crystal, system, theory, remark, transition-state energy relative to the separately adsorbed reactants [eV]
reaction Ru(PhEt)* + O* → Ru* + cyclo[C(CH2CH3)CH(O)CHCHCHCH]* on Ru(10-15), PhEt: ethylbenzene, r²SCAN+rVV10//rev-vdW-DF2, "the same calculation in rev-vdW-DF2 missed its lab check; the barrier may be too low, as DFT didn't follow the whole path; a much lower path may exist; only an estimate, as no saddle converged", 3.42
the reaction Rh(cod)(Cp)* + O* → Rh(cyclo[CH2CH2CHCHCH2CHCHCH])(Cp)* + OH* on Rh(111) precovered with 7.6 O per nm², "1.57 nm² cell, cod: 1,5-cyclooctadiene", rev-vdW-DF2, "this method missed its lab check on clean surfaces' barriers; the layer rearranges into a higher form than its reference, and a lower one may exist; the search may have missed a lower arrangement of the layer", 0.79